Formula & Space group & Functional & Conduction-band effective mass [m_0] \\
\hline
monoclinic RbKPb$_{2}$S$_{3}$ & Cm & WC & 0.77 \\